Computed values

BaAg2O2 (I4_1/amd), N(O) by r²SCAN with HSE06 band edges => 300 K emission peak width (FWHM) for capture of a VBM hole by the -1 charge state 0.39 eV